Simulation summary

Compound, Symmetry, System, Method, Remark, Result
LiErS2, R-3m, -, SevenNet-l3i5 (machine-learned potential), -, ΔEf -1.87 eV/atom
Ga3As2Sb, P-4m2, "neutral Ga vacancy defect (Vac_{Ga}) (site 2 of 3), 24-atom supercell, elemental reference states", OFR2, doubtful: it includes the strain energy of another functional's geometry, E_form 2.66 eV
W2SnS5Te, Cm, -, r2SCAN+rVV10, -, lattice constant a 17.26 angstrom; lattice constant b 3.341 angstrom; c-axis length 7.174 angstrom; ρ 6.573 g cm⁻³; ⟨dNN⟩ 2.471 angstrom; angle β between the conventional lattice vectors a and c 109.0 deg
ScPb2BiO6 (010), P21/c, thickness t = 8.8 Å, DFT (PBEsol), -, surface energy 0.92 J m⁻²
InAl3N3P, P3m1, -, mBEEF, -, density of states N(E) averaged over approximately EF ± 0.4 eV 0.060 states/eV per atom
UNi4Al, F-43m, "neutral U antisite on the Ni site (U_{Ni}), 24-atom supercell, elemental reference states", HSE06 hybrid DFT, doubtful: it includes the strain energy of another functional's geometry, E_form 0.87 eV
GaAlAsSb, P2/m, -, r2SCAN meta-GGA, -, atomic volume 26.6 Å3/atom
CoPt2Ni2, I4mm, "substitutional Ag impurity at the Pt site (Ag_{Pt}) (next to 4 Co, 4 Ni and 4 Pt), 1 of 10 replaced", DFT (PBEsol), -, substitution energy E_sub 0.97 eV
MoWSe6, Amm2, -, BEEF-vdW, -, density of states N(E) averaged over approximately EF ± 0.4 eV 0.559 states/eV per atom; mixing energy relative to MoSe3 and WSe3 in the Cmcm structure 1.686 meV atom⁻¹
Nb12Bi3Sb, Fm-3, -, DFT (PBEsol), -, density of states N(E) averaged over approximately EF ± 0.4 eV 0.668 states/eV per atom; mixing energy relative to Nb3Bi and Nb3Sb in the Pm-3n structure 0.317 meV atom⁻¹
SnI2O6F2, -, "substitutional P impurity at the O site (P_{O}) (site 1 of 3) in a sheet, 1 of 18 replaced", HISS, doubtful, electron affinity 4.21 eV
LaRu2GeP (100), I4mm, thickness t = 4.1 Å, PBEsol+DMFT, -, largest long-lived d-shell local moment in the paramagnetic state 0.174 μ_B; largest instantaneous d-shell moment m_inst 1.488 μ_B; quasiparticle mass renormalisation 1.185
MgScGa (10-10), P-62m, thickness t = 12.0 Å, HSE06 hybrid DFT, -, calculated electronic band gap 0.00 eV
GeBi2Se4, R3m, -, r2SCAN+rVV10, -, atomic volume 27.3 Å3/atom
SnTe5, Cmcm, -, r2SCAN+rVV10, -, atomic volume 34.2 Å3/atom
Sn2Si4CGe5, R3, "neutral O interstitial (O_{i}), 24-atom simulation cell", r2SCAN meta-GGA, -, largest displacement of a host atom 0.413 angstrom